r2SCAN meta-GGA run on Si(100)-(2×1), with one H on each dimer atom, then modified (added HCl: 2.5 per nm²), recoil ejection of Cl from the surface, kick along the outward normal to the Cl atom, which has 1 Cl-Si bond to the surface and is outermost, 1.18 nm² cell at 0 K (remark: this method missed its lab check on differences between elements' cohesive energies) finished: frozen-atom removal energy (to take neutral Cl far away with every atom frozen) = 4.50 eV